DFT results

r2SCAN run on Pca2_1 Hf0.5Zr0.5O2:Ge with 6.25% Ge on the cation sublattice and 3.12% uncompensated O vacancies on the O sublattice, cell and ions relaxed to zero stress, single Hf15Zr15Ge2O62 SQS cell (remark: not checked against measurements) finished: Hill bulk modulus = 176 GPa, Hill shear modulus = 97 GPa
transition-state theory with Eckart tunneling on PW6B95-D3(BJ)//ωB97X-D3(BJ) run on reaction of SiH2Cl2 with CH3CH(CH3)OH to form SiHCl2OCH(CH3)2 and H2 in the gas phase (remark: the same calculation in ωB97M-V missed its lab check on rates) finished: log10 of the rate constant in cm³ molecule⁻¹ s⁻¹ (100 °C, high-pressure limit) = -29.2, log10 of the rate constant in cm³ molecule⁻¹ s⁻¹ (200 °C, high-pressure limit) = -26.4, log10 of the rate constant in cm³ molecule⁻¹ s⁻¹ (300 °C, high-pressure limit) = -24.5, log10 of the rate constant in cm³ molecule⁻¹ s⁻¹ (400 °C, high-pressure limit) = -23.1
RPBE on r2SCAN geometries run on Ti in P63/mmc, W on Ti's site at the I2 stacking fault on (0001) (remark: not checked against measurements) finished: segregation energy (on the site nearest the fault plane, negative if bound) = -0.254 eV
r2SCAN+rVV10 run on bond-switching model of amorphous SiO2 at normal density, reaction Si-O + H2O → Si-OH + H-O of one molecule with one Si-O bond, attack on Si bonded to 4 O, cleaving one typical 1.62 Å bond to O that bridges 2 Si at 157° (remark: the glass is a bond-switching model) finished: computed gap of the cell at Γ (before the molecule comes) = 6.28 eV, computed gap of the cell at Γ (with the molecule beside it, before it reacts) = 5.65 eV, computed gap of the cell at Γ (at the transition state) = 5.60 eV, computed gap of the cell at Γ (in the product) = 6.12 eV